{"compound": "single-silanol-terminated (101) surface of α-cristobalite SiO2 with a hydroxyl density of 4.9 nm⁻²", "system": "etch step (*O)3Si(OCH3) + HF(g) + H2O(g) → (*O)2SiF(OCH3) + *OH + H2O(g) (HF breaking the Si-O back bond, with H2O as the proton's relay), supercell cross-section 1.63 nm²", "method": "RPBE//r²SCAN+rVV10", "remark": "not checked against measurements", "coadsorption energy E_coads of both reactant molecules (negative = bound) [eV]": -0.87, "ΔE (separated reactants → separated products) [eV]": 0.86, "ΔE_r for the most favorable site identified (isolated reactants → isolated products) [eV]": -0.08}
{"compound": "(2×1)-reconstructed Si(100) surface with each dimer atom capped by a single F", "system": "etch step (*Si)2(*SiF)SiF + H2O(g) + H2O(g) → (*Si)2(*SiF)Si(OH) + HF(g) + H2O(g) (H2O replacing F, with a second H2O as the proton's relay), supercell cross-section 1.18 nm²", "method": "r²SCAN+rVV10", "remark": "not checked against measurements", "coadsorption energy E_coads of both reactant molecules (negative = bound) [eV]": -1.19, "ΔE (separated reactants → separated products) [eV]": 0.29, "reaction energy ΔE_r (free reactants to adsorbed products, desorption excluded) [eV]": -0.96, "E(both gaseous products desorbed) − E(both adsorbed) [eV]": 1.24}